Calculated properties

- gas-phase dissociative ionization e⁻ + MoCl5(NHMe) → MoCl5⁺ + NHMe + 2 e⁻: ωB97M-V//ωB97X-D3(BJ) (remark: not checked against measurements) 0 K thermochemical limit for the reaction 10.67 eV
- gas-phase dissociative ionization e⁻ + SiH2Me → SiHMe⁺ + H + 2 e⁻: CCSD(T)//ωB97X-D3(BJ) (remark: not checked against measurements) 0 K thermochemical limit for the reaction 11.25 eV
- gas-phase dissociative electron attachment e⁻ + PtMe2(cod) → PtMe(cod) + CH3⁻, cod: 1,5-cyclooctadiene: PBE0-D3(BJ)//ωB97X-D3(BJ) (remark: not checked against measurements) 0 K thermochemical limit for the reaction 3.06 eV
- electron-impact cracking of CHI$_3$ gas to CI$_3$⁺ + H + 2e⁻: r2SCAN-D4//ωB97X-D3(BJ) 0 K thermochemical limit for the reaction 11.06 eV
- electron-attachment-induced NH$_2$ loss from gas-phase HfCl(NH$_2$)$_2$ giving HfCl(NH$_2$)⁻: B2GP-PLYP-D3(BJ)//ωB97X-D3(BJ) (remark: not checked against measurements) 0 K thermochemical limit for the reaction 3.74 eV
- gas-phase dissociative ionization e⁻ + IrCp(NH3) → IrCp + NH3⁺ + 2 e⁻: ωB97M-V//ωB97X-D3(BJ) (remark: not checked against measurements) 0 K thermochemical limit for the reaction 11.70 eV
- the gas-phase dissociative ionization e⁻ + WF3Cl2 → WF3Cl + Cl⁺ + 2 e⁻: CCSD(T)//ωB97X-D3(BJ) (remark: not checked against measurements; a ground state's spin is unsure) 0 K thermochemical limit for the reaction 16.18 eV
- gas-phase ion-pair formation e⁻ + BMe2(NEt2) → BMe2⁻ + NEt2⁺ (rearranged) + e⁻: PBE0-D3(BJ)//ωB97X-D3(BJ) (remark: not checked against measurements) 0 K thermochemical limit for the reaction 10.34 eV
- HfCl$_3$⁻ formation by electron attachment to gas-phase HfCl$_4$ with loss of a neutral chlorine atom: r2SCAN-D4//ωB97X-D3(BJ) (remark: not checked against measurements) 0 K thermochemical limit for the reaction 4.14 eV
- the gas-phase dissociative ionization e⁻ + AcOtBu → OtBu⁺ (rearranged) + CH3CO + 2 e⁻, parent molecule: tert-butyl acetate: B2GP-PLYP-D3(BJ)//ωB97X-D3(BJ) (remark: this method's mean absolute error is over its lab check's limit) 0 K thermochemical limit for the reaction 9.98 eV
- reaction GaCl(g) + e⁻ → Ga⁺(g) + Cl⁻(g) + e⁻: B2GP-PLYP-D3(BJ)//ωB97X-D3(BJ) (remark: not checked against measurements) 0 K thermochemical limit for the reaction 7.18 eV
- gas-phase dissociative ionization e⁻ + Hacac → CH3C(CH)OH + CH3CO⁺ + 2 e⁻, parent molecule: acetylacetone (enol): ωB97M-V//ωB97X-D3(BJ) 0 K thermochemical limit for the reaction 11.65 eV
- gas-phase dissociative ionization e⁻ + c-C4H2F4 → C4H2F3⁺ (SMILES F[C]1C=CC1(F)F) + F + 2 e⁻, parent molecule: 3,3,4,4-tetrafluorocyclobutene: PBE0-D3(BJ)//ωB97X-D3(BJ) 0 K thermochemical limit for the reaction 12.67 eV
- Cl⁻ production by DEA to gas-phase SO$_2$Cl$_2$ with SO$_2$Cl as the neutral fragment: r2SCAN-D4//ωB97X-D3(BJ) (remark: not checked against measurements) 0 K thermochemical limit for the reaction -1.08 eV
- the gas-phase dissociative electron attachment e⁻ + MoF5(NHtBu) → MoF5⁻ + NHtBu: B2GP-PLYP-D3(BJ)//ωB97X-D3(BJ) (remark: not checked against measurements) 0 K thermochemical limit for the reaction -0.77 eV
- the gas-phase dissociative electron attachment e⁻ + (SiMeCl2)2 → CH3SiCl2SiCl2CH2⁻ + H, parent molecule: 1,1,2,2-tetrachloro-1,2-dimethyldisilane: B2GP-PLYP-D3(BJ)//ωB97X-D3(BJ) (remark: not checked against measurements) 0 K thermochemical limit for the reaction 2.03 eV
- gas-phase electron-impact ion-pair formation e⁻ + (AlI$_3$)2 → AlI$_3$⁺ + AlI$_3$⁻ + e⁻: B2GP-PLYP-D3(BJ)//ωB97X-D3(BJ) (remark: not checked against measurements) 0 K thermochemical limit for the reaction 8.81 eV
- the gas-phase dissociative electron attachment e⁻ + SiMeF3 → SiF3 + CH3⁻: ωB97M-V//ωB97X-D3(BJ) (remark: not checked against measurements) 0 K thermochemical limit for the reaction 4.39 eV
- I⁻ production by DEA to gas-phase AsHI with AsH as the neutral fragment: B2GP-PLYP-D3(BJ)//ωB97X-D3(BJ) (remark: not checked against measurements) 0 K thermochemical limit for the reaction -0.87 eV
- gas-phase reaction e + NiI → Ni⁺ + I + 2e: ωB97M-V//ωB97X-D3(BJ) (remark: not checked against measurements; includes a large, rough spin-orbit shift) 0 K thermochemical limit for the reaction 10.46 eV
- gas-phase ion-pair formation e⁻ + MnMe(CO) → Mn(CO)⁺ + CH3⁻ + e⁻: ωB97M-V//ωB97X-D3(BJ) (remark: not checked against measurements; a structure keeps a stray imaginary mode) 0 K thermochemical limit for the reaction 8.99 eV
- dissociation of an isolated RuF₂(OH) molecule into RuF(OH) and F⁻ upon capture of a free electron: ωB97M-V//ωB97X-D3(BJ) (remark: not checked against measurements) 0 K thermochemical limit for the reaction 0.18 eV
- electron-impact cracking of SnH$_2$Cl$_2$ gas to SnHCl$_2$⁺ + H + 2e⁻: PBE0-D3(BJ)//ωB97X-D3(BJ) (remark: not checked against measurements) 0 K thermochemical limit for the reaction 11.14 eV
- electron-impact cracking of TiCl(OH)$_3$ gas to Ti(OH)$_3$⁺ + Cl + 2e⁻: CCSD(T)//ωB97X-D3(BJ) (remark: not checked against measurements; some of this molecule's thresholds have a large triples correction) 0 K thermochemical limit for the reaction 11.62 eV